Calculated properties

compound; symmetry; case; method; remark; result
isolated Cu⁰–Se⁰ atom pair; -; lowest-energy spin-unrestricted solution found; scalar-relativistic r2SCAN; -; number of unpaired electrons (nα − nβ) at r = 2 Å 1
gas-phase ion-pair formation e⁻ + Ru(MeCp)2 → Ru(MeCp)⁺ + MeCp⁻ + e⁻; -; -; r2SCAN-D4//ωB97X-D3(BJ); not checked against measurements; thermodynamic threshold energy at 0 K 9.84 eV
trigonal Te; P3_121; tungsten interstitial, chemical potentials referenced to the elemental phases; r2SCAN+rVV10 with HSE06 band edges; "an unsure finite-size correction; a lower state may be missing; not checked against measurements"; "formation energy with the Fermi level at midgap 2.81 eV; energetically most favorable charge state, Fermi level halfway between VBM and CBM 1 e"
gas-phase dissociation CF3C≡CH⁺ → CF2CCH + F⁺; -; parent molecule: 3,3,3-trifluoropropyne; ωB97M-V//ωB97X-D3(BJ); not checked against measurements; dissociation energy at 0 K 10.75 eV
crystalline Al(acac)3; -; molecular solid crystallizing in P21/c, primitive cell containing 4 formula units; r2SCAN-D4//rev-vdW-DF2; "the same calculation in rev-vdW-DF2 missed its lab check on differences between like compounds; melting and decomposition are ignored; this method overstates metal-organics' vapor pressures, on average over tenfold; a very soft mode may overstate the entropy and pressure"; "log10 VP (Pa, 25 °C) -1.8; log10 VP (Pa, 75 °C) 1.3; log10 VP (Pa, 125 °C) 3.7; log10 VP (Pa, 175 °C) 5.5; equilibrium sublimation temperature at p = 1 Torr 363 K"
reaction Al(CH3)(Cp)* → Al(CH3)* + (Cp)* on Al/Sc-terminated Al3Sc(111); -; -; harmonic transition-state theory on optB88-vdW//rev-vdW-DF2; the same calculation in rev-vdW-DF2 missed its lab check on barriers; "log10 of the forward rate constant in s⁻¹ at 200 °C 11.0; log10 of the forward rate constant in s⁻¹ at 300 °C 11.4; log10 of the forward rate constant in s⁻¹ at 400 °C 11.6; log₁₀(k_−1/s⁻¹), reverse step, per site with θ = 1 for each reacting adsorbate, T = 300 °C 3.7"
SiO2 (amorphous, Si:OH = 6:1, model formula Si36O75H6); -; one CH4 molecule, at rest in the lowest-energy site of one cell, centered 3.14 Å from the nearest atom of the pristine glass, shortest contact H–O 2.69 Å; r2SCAN+rVV10; the glass is a bond-switching model; "harmonic vibrational frequency of the guest's 7th highest mode with the glass atoms frozen 1310 cm^-1; harmonic vibrational frequency of the guest's 8th highest mode with the glass atoms frozen 1310 cm^-1; harmonic vibrational frequency of the guest's 9th highest mode with the glass atoms frozen 1310 cm^-1; harmonic vibrational frequency of the guest's 10th highest mode with the glass atoms frozen 200 cm^-1; harmonic vibrational frequency of the guest's 11th highest mode with the glass atoms frozen 160 cm^-1; harmonic vibrational frequency of the guest's 12th highest mode with the glass atoms frozen 120 cm^-1"
gas-phase reaction cyclo[C(CH2CH3)CH2CH2CHCHCH] → cyclo[C(CH2CH3)CH2CHCHCHCH] + H; -; -; PBE0-D3(BJ); not checked against measurements; "reaction enthalpy at 298 K 294.4 kJ mol⁻¹; entropy change on reaction at a temperature of 298 K and a pressure of 1 bar 113 J/(mol K)"
gaseous Ir(hfac)⁻; -; doublet, anion of: (hexafluoroacetylacetonato)iridium; ωB97X-D3(BJ); -; "Ir Hirshfeld charge -0.09 e; Hirshfeld charge on the hexafluoroacetylacetonato ligand -0.91 e; Hirshfeld spin on Ir 1.51; Hirshfeld spin population on the hexafluoroacetylacetonato ligand -0.51"
isolated O⁰–Na⁰ atom pair; -; lowest electronic state found, relative to the separated-atom limit; scalar-relativistic LDA; not checked against measurements; "V(r = 0.3 Å) 940.6 eV; V(r = 0.35 Å) 651.9 eV; V(r = 0.4 Å) 458.6 eV; V(r = 0.45 Å) 326.8 eV; V(r = 0.5 Å) 236.0 eV; V(r = 0.6 Å) 128.2 eV"
monoclinic HfO2; P21/c; interstitial C, net spin 0 μB at charge 0 and 1 μB at charge -1, in a metastable form at charge 0; HSE06 hybrid DFT; "one charge is never the lowest (negative U); the host also self-traps holes; from an extrapolated curve; such barriers missed their lab check, and real ones can be far lower"; classical hole-capture energy barrier from the crossing of the configuration-coordinate curves, initial charge -1 1.18 eV
w-CoO(0001) with a bridging OH density of 5.7 × 10¹⁴ cm⁻² (Co native oxide model); -; reaction OH* + AcOH → OAc* + H2O (AcOH = acetic acid), 1.40 nm² periodic slab model; rev-vdW-DF2//r2SCAN+rVV10; "not checked against measurements; this method nearly closes the oxide's gap"; "reaction energy from the separated reactants to the adsorbed products -1.06 eV; reaction energy including product desorption, relative to the separated reactants -0.86 eV; desorption energy of the gaseous by-product 0.20 eV"